DFT results

Within DFT (PBE), Pb substituting for Ti ($\mathrm{Pb_{Ti}}$) in AlO$_{3}$Ti (R$\bar{3}$) (1 of 8 replaced) is found to have a D(E) averaged from about 0.4 eV below to about 0.4 eV above E$_{F}$ of 0.260 states/eV per atom, a spin polarisation near the Fermi level of 78.81 %, a total spin moment per cell of 6 μB and a maximum atom-resolved spin moment of 0.605 μB.

Within DFT (PBEsol), the (0001) surface of Ni$_{3}$S$_{2}$ (nickel subsulphide) (R32) (slab thickness = 4.7 Å) is found to have a D(E) averaged from about 0.2 eV below to about 0.2 eV above E$_{F}$ of 1.260 states/eV per atom.